Q: What does r²SCAN+rVV10 give for K2CuVS4 (space group Fddd)?
A: The pressure derivative of the highest mode frequency is 5.4 cm-1/GPa, the Grueneisen coefficient of the highest-lying vibrational mode is 0.27, the minimum mode Grüneisen parameter for frequencies at or above 50 cm-1 is 0.2 and the K is 24 GPa.

Q: What does r²SCAN+rVV10 give for orthorhombic BaIn2Te2Se2 (space group No. 66)?
A: The pressure derivative of the highest mode frequency is 5.1 cm-1/GPa, the Grueneisen coefficient of the highest-lying vibrational mode is 0.60, the minimum mode Grüneisen parameter for frequencies at or above 50 cm-1 is -0.5 and the K is 27 GPa.

Q: What does r2SCAN give for LiNbO3-type lithium tantalate?
A: The pressure derivative of the highest mode frequency is 3.1 cm-1/GPa, the Grueneisen coefficient of the highest-lying vibrational mode is 0.46, the minimum mode Grüneisen parameter for frequencies at or above 50 cm-1 is 0.46 and the K is 133 GPa.
When it is measured, the bulk modulus is 125.9 GPa (single crystal, 298 K, constant E, Reuss value from measured single-crystal elastic constants).

Q: What does r2SCAN give for double perovskite calcium orthotellurate?
A: The pressure derivative of the highest mode frequency is 5.6 cm-1/GPa, the Grueneisen coefficient of the highest-lying vibrational mode is 0.98, the minimum mode Grüneisen parameter for frequencies at or above 50 cm-1 is 0.3 and the K is 125 GPa.

Task: estimate the r2SCAN result for double perovskite strontium copper tellurate.
Answer: pressure derivative of the highest mode frequency 6.0 cm-1/GPa, Grueneisen coefficient of the highest-lying vibrational mode 1.09, minimum mode Grüneisen parameter for frequencies at or above 50 cm-1 0.58 and K 129 GPa

Q: What does r2SCAN give for monoclinic AgPS3 (space group No. 12)?
A: The pressure derivative of the highest mode frequency is 8.4 cm-1/GPa, the Grueneisen coefficient of the highest-lying vibrational mode is 0.19, the minimum mode Grüneisen parameter for frequencies at or above 50 cm-1 is -1.1 and the K is 14 GPa.

Q: What does r2SCAN give for TiP-type HfAs (space group No. 194)?
A: The pressure derivative of the highest mode frequency is 2.9 cm-1/GPa, the Grueneisen coefficient of the highest-lying vibrational mode is 1.55, the minimum mode Grüneisen parameter for frequencies at or above 50 cm-1 is 1.39 and the K is 134 GPa.

Q: What does r2SCAN give for rhombohedral Mg3IrO6 (space group No. 148)?
A: The pressure derivative of the highest mode frequency is 5.2 cm-1/GPa, the Grueneisen coefficient of the highest-lying vibrational mode is 0.95, the minimum mode Grüneisen parameter for frequencies at or above 50 cm-1 is 0.2 and the K is 144 GPa.